DFT results

SnGe (space group P6<sub>3</sub>mc) | SevenNet-0 (machine-learned potential) | bulk modulus B 41 GPa